Calculated properties

DFT (r2SCAN) predicts that an O atom (bonded to 1 In and 3 Zn; to 1 In and 4 Zn without the defect; 2.91 Å from the defect) at an O vacancy holding one H (charge -1; as H on metal; the missing O was bonded to 2 In, 1 Ga and 1 Zn; nearest metals Zn at 1.9 Å, Ga at 2.0 Å, In at 2.1 Å, In at 2.4 Å and Ga at 3.4 Å) in amorphous indium gallium zinc oxide with an atomic ratio of In:Ga:Zn = 3:1:2 (remark: such values missed their lab check; a learned potential made the glass; it may ionize in a larger cell; metals trap two of the electrons, and in HSE06 such forms are almost never as stable as charge +1) has a quadrupole coupling C_Q of ¹⁷O of 1.66 MHz and a field-gradient asymmetry η of 0.77.